Computed values

Task: estimate the PBEsol result for the (100) face of ordered Ta0.25Nb0.75N [Imm2, orthorhombic] (film thickness 7.4 Å).
Answer: mean distance to the nearest neighbour 2.091 Å, distance between the film's outermost nuclei 5.874 Å and shortest distance between two atoms 1.993 Å

Q: What does HSE06 give for the (100) face of GeSc2Se2Te2 [Imm2, orthorhombic] (film thickness 8.5 Å)?
A: The calculated smallest direct gap is 1.122 eV.